TiTaNi2Si2 [Amm2] by DFT-PBEsol → Debye characteristic temperature from elastic data 363.7 K
Sc3IrGaAl2Ge2 [Amm2, orthorhombic] by DFT-PBEsol → Debye characteristic temperature from elastic data 444.9 K
HfGe3Si2N8 [R3m, rhombohedral] by DFT-PBEsol → Debye characteristic temperature from elastic data 655.5 K
TiSiC2 [P63mc] by DFT-PBEsol → Debye characteristic temperature from elastic data 679.5 K